* [WO(C2H4NO2)(OH)2(H2O)] in water, octahedral, doublet, ligand bound by 1 amine N and 1 carboxyl O; ligand, in any protonation state: glycinate: B3LYP-D4/C-PCM with 12 explicit outer waters mean bond length from W to the ligand's carboxyl O 2.083 Å, mean bond length from W to the ligand's amine N 2.380 Å, mean bond length from W to oxo 1.731 Å, mean bond length from W to hydroxide 1.962 Å, mean bond length from W to water 2.150 Å, number of hydrogen bonds donated to the outer waters 5